Calculated properties

N3NbZr in #62 by HSE06 => formation energy -1.3 eV per atom